With GGA-PBEsol, we obtain for a neutral Al vacancy in YAu2Al3 [P6/mmm] (54-atom cell) a DOS within ~0.4 eV of E_F of 0.307 states/eV per atom.
With DFT-LDA, we obtain for NpCu2Ge2 [I4/mmm] a DOS within ~0.2 eV of E_F of 1.935 states/eV per atom, a spin polarisation in the vicinity of the Fermi level of 87.81 % and a largest on-site spin moment of 3.530 μ_B. Experimentally, it has an ordered moment of 1.2 μB (ThCr2Si2 type, for Np).